Calculated properties

When K2NiCl5 [No. 107] is calculated with r2SCAN+U+rVV10, the formation energy from the elements is -1.45 eV per atom.
We ran r²SCAN on NaBaYWO6 [No. 216] and found that its formation energy from the elements is -2.93 eV per atom.
We ran r²SCAN on ZrV2Pd9 [No. 166] and found that its formation energy from the elements is -0.46 eV per atom.
We ran r2SCAN+rVV10 on Tl2YAcSe4 [No. 10] and found that its formation energy from the elements is -1.60 eV per atom.
When Sr5AgZn4 [No. 123] is calculated with r²SCAN, the formation energy from the elements is -0.17 eV per atom.
When Ca3NiGa3Ge2 [No. 189] is calculated with r²SCAN, the formation energy from the elements is -0.56 eV per atom.
When ordered Ag3Ga0.5Al0.5 [No. 148] is calculated with r²SCAN, the formation energy from the elements is 0.04 eV per atom.
We ran r²SCAN on Li2AgRhCl6 [R3] and found that its formation energy from the elements is -1.29 eV per atom.
When BaRh3Sn2 [No. 191] is calculated with r²SCAN, the formation energy from the elements is -0.59 eV per atom.
When Sr3Ca2Al9 [No. 166] is calculated with r²SCAN, the formation energy from the elements is -0.31 eV per atom.
When LaNi3Au2 [No. 191] is calculated with r²SCAN, the formation energy from the elements is -0.33 eV per atom.
We ran r²SCAN on La2Rh3Ir2B4 [Fmmm] and found that its formation energy from the elements is -0.77 eV per atom.
When Cd3UO6 [No. 148] is calculated with r²SCAN, the formation energy from the elements is -2.08 eV per atom.
We ran r2SCAN+rVV10 on Y6AgTe5 [No. 12] and found that its formation energy from the elements is -1.36 eV per atom.
We ran r2SCAN+U+rVV10 on MnAuBr4 [P-1] and found that its formation energy from the elements is -0.63 eV per atom.
When Eu3Ir4Ge4 [I-43m] is calculated with r²SCAN, the formation energy from the elements is -0.76 eV per atom.
When Y2Ni4PdGa3 [No. 115] is calculated with r²SCAN, the formation energy from the elements is -0.56 eV per atom.
When Zr5Ni [P4/mmm] is calculated with r²SCAN, the formation energy from the elements is -0.09 eV per atom.
When LaRhPtAs2 [No. 129] is calculated with r²SCAN, the formation energy from the elements is -1.04 eV per atom.
When Sc3Co2Si2 [Pbcm] is calculated with r²SCAN, the formation energy from the elements is -0.66 eV per atom.
When Sc3Pd4Ga2 [C2/m] is calculated with r²SCAN, the formation energy from the elements is -0.81 eV per atom.
We ran r²SCAN on Bi2GeO5 [Pnma] and found that its formation energy from the elements is -1.49 eV per atom.
When BaSn(SO4)2 [No. 147] is calculated with r²SCAN, the formation energy from the elements is -1.89 eV per atom.
When FePt6Au [No. 123] is calculated with r²SCAN, the formation energy from the elements is -0.14 eV per atom.